HISS predicts that Fe2PdPt6 in C2/m has a calculated VBM–CBM gap of 0.0 eV.
SevenNet-0 (machine-learned potential) gives P12Zr in Fm-3m a formation energy per atom of 0.6 eV/atom.
AM05 predicts that AuCd2InSe4 in I-42m (remark: without LO-TO splitting) has a top zone-centre optical mode of 206 cm-1.
PBEsol gives CdS2Se3Zn4 in I-4m2 a direction-averaged hole mass m_h (harmonic mean) of 0.263 m_0, an isotropic shear modulus μ (Hill approximation) of 26.69 GPa, an E_VRH of 70.73 GPa, an elastic stiffness coefficient c11 of 110.3 GPa and an elastic stiffness coefficient c12 of 34.35 GPa.
PBEsol predicts that Ag4MoTe4 in I-42m has a N(E) within ~0.2 eV of E_F of 0.416 states/eV per atom, a spin polarization near E_F of 94.74 % and a highest spin magnetic moment among all atomic sites of 1.589 μB.
PBEsol predicts that Cd2FeRh4Zn in P4/mmm (remark: not the ground state) has a bulk modulus B_0 of 185 GPa.
r2SCAN gives CaCrF6 in R-3m a formation energy per atom of -3.2 eV/atom.
SevenNet-0 (machine-learned potential) predicts that Al2Ni5Ti3 in P4/mmm has a lowest q = 0 optical phonon frequency ν_opt (minus sign if imaginary) of 49.84 cm-1.